| Compound | Space group | System | Functional | Remark | Result |
|---|---|---|---|---|---|
| monoclinic hafnium oxide | - | Nb–N defect pair (Nb_Hf–Nᵢ), charge 0, on the O site with 3 Hf at 2.04 to 2.14 Å, atom: N with 1 O at 1.47 Å, 1 Nb at 2.02 Å and 2 Hf at 2.17 to 2.24 Å, part of the defect | r2SCAN ΔSCF | such values missed their lab check | N 1s BE shift referenced to the nitrogen-on-oxygen defect with charge -1 2.81 eV; initial-state component of the N 1s XPS chemical shift, referenced to nitrogen substituting for oxygen in the -1 charge state 2.67 eV; core-hole screening contribution to the N 1s binding-energy shift with respect to substitutional N_O with charge -1 0.14 eV |
| Ti_W in free-standing monolayer Janus 2H-WSSe | - | - | r2SCAN+rVV10 | - | equilibrium charge state at midgap -1 e |
| monoclinic ZrO2 | P21/c | Ru on Zr's site, charge -3, spin 1/2, about C1 symmetry, nucleus: O with 2 Zr at 1.92 to 2.00 Å, 2.89 Å from the atom with the most spin | r2SCAN on HSE06 geometries | this charge is never the stable one | integrated spin magnetization in the atom's Voronoi volume 0.004 electrons |
| protonolysis reaction IrCl(CO)₃ + CH₃CH(CH₃)OH → Ir(CH₃CH(CH₃)O)(CO)₃ + HCl in the gas phase | - | - | collision-limit rate theory on PBE0-D3(BJ)//ωB97X-D3(BJ) | the same calculation in ωB97M-V missed its lab check on rates; no saddle was found, and the real rate may be far lower | log10 of an upper bound on the high-pressure-limit rate coefficient in cm³ molecule⁻¹ s⁻¹ at 100 °C -23.4; log10 of an upper bound on the high-pressure-limit rate coefficient in cm³ molecule⁻¹ s⁻¹ at 200 °C -20.8; log10 of an upper bound on the high-pressure-limit rate coefficient in cm³ molecule⁻¹ s⁻¹ at 300 °C -19.1; log10 of an upper bound on the high-pressure-limit rate coefficient in cm³ molecule⁻¹ s⁻¹ at 400 °C -17.8 |
| Ag interstitial in a-GeSe₂ | - | charge +1 e, most stable site in each amorphous cell, cell-averaged | r2SCAN | a learned potential made the glass; the guest binds to a flaw of the glass in some cells | net Bader charge of Ag 0.34 e; total magnetization 0.0 μB |
| interstitial H in amorphous In-W-O with an In/W atomic ratio of 5/1 | - | sample #3 (165 atoms), Fermi level at the CBM, relative to ½H₂ | HSE06 | a learned potential made the glass; not checked against measurements | site-minimum formation energy, charge +1 -0.74 eV; formation energy of the charge -1 defect at its most stable site, with only hydrides counted in the -1 state 0.40 eV; formation energy of a hydroxyl with two nearby trapped electrons at the most stable site in charge state -1 -0.61 eV |
| CH₃I(ads) on Pt(111) | - | - | r2SCAN+rVV10//rev-vdW-DF2 | the same calculation in rev-vdW-DF2 missed its lab check | binding energy to the surface (negative if bound) -1.26 eV; formation energy E_f with respect to gaseous CH₄, HI and H₂ -0.53 eV |
| an extra Mn atom in organosilicate glass (SiCOH) with CH2 as a quarter of its bridges | - | charge 0, mean over cells' lowest sites | DD-PBE0 on r2SCAN geometries | not checked against measurements; the glass is a bond-switching model | incorporation energy relative to an isolated Mn atom -0.71 eV |
| Zn(C₂H₅)₂ on Me-amd-precovered Ir(111) (2.5 Me-amd/nm²) | - | 1.61 nm² cell, Me-amd: N,N'-dimethylacetamidinate | rev-vdW-DF2 | this method missed its lab check on clean surfaces; an adsorbed state may be short-lived; it may split as it lands; the clean surface's cell may differ in width | ΔΔE_ads vs. clean surface (positive = weaker binding) 0.73 eV |
| trimolybdenum silicide | Pm3̄n, No. 223 | Nb diffusing by the vacancy mechanism, substitutional on the Mo site, paired with V_Mo | optB86b-vdW on r2SCAN geometries | the same calculation in r2SCAN missed its lab check | activation energy of diffusion at a fixed vacancy concentration 3.07 eV |
| Al(C2H5)Cl2 adsorbed on Al-terminated D023-ZrAl3(110) | - | - | optB88-vdW//rev-vdW-DF2 | the same calculation in rev-vdW-DF2 missed its lab check on binding energies | harmonic-oscillator adsorption free energy at 10 Pa, 200 °C -0.64 eV; harmonic-oscillator adsorption free energy at 10 Pa, 300 °C -0.37 eV; harmonic-oscillator adsorption free energy at 10 Pa, 400 °C -0.10 eV |
| SrTiO₃ in the amorphous state | - | reaction Sr-O + NH3 → Sr-NH2 + H-O of one molecule with one Sr-O bond, at one 2.79 Å bond picked as typical, with the attacked Sr bonded to 8 O, and the leaving O to 3 Ti and 2 Sr at angles of 75°, 83°, 88° and 161° to the bond | r2SCAN+rVV10 | a learned potential made the glass; other bonds change too | change in zero-point energy on forming the prereaction complex from the gas-phase molecule and the empty glass 0.14 eV |